DFT results

Calculations on C4H5F3O3 (P-1) (at 6 GPa) with rVV10 (remark: doubtful) yield a CBM effective mass of 4.18 m₀.
With vdW-DF-cx, we obtain for monoclinic VF<sub>4</sub> (P2<sub>1</sub>/c) (no spin) a total energy referenced to the ferromagnetically initialised calculation of 292.4 meV per V atom.
Calculations on monoclinic La<sub>4</sub>SnAsTe<sub>2</sub> (P2/m) with HSE06 yield a θ<sub>D</sub> from the mean sound velocity of 237.5 K.
Calculations on HgIn2PbI3Cl (P1) (P1 order with 40% unlike pairs) with WC (remark: doubtful: it includes the strain energy of another functional's geometry) yield a formation energy per atom of -0.66 eV/atom.
Calculations on tetragonal CrO (P4<sub>2</sub>/mmc) with r2SCAN yield a maximum atom-resolved spin moment of 3.396 μ_B.
With rVV10, we obtain for trigonal Mn<sub>2</sub>MoS<sub>2</sub>Se<sub>4</sub> (P3m1) a density of states N(E) averaged over approximately E<sub>F</sub> ± 0.2 eV of 0.456 states/eV per atom, a near-E<sub>F</sub> spin polarization of 66.97 % and a maximum atom-resolved spin moment of 1.284 μ_B.
Calculations on tetragonal LaY<sub>2</sub>O<sub>4</sub>I (P4/mmm) (on the lattice of LaBi2O4I) with GW (G0W0 from r²SCAN) yield a theoretical smallest direct gap of 3.454 eV.
With PET-OMat-S+D3(BJ) (machine-learned potential), we obtain for RbAlS2 (Ama2) (remark: without LO-TO splitting) a highest Γ-point phonon frequency of 528 cm-1.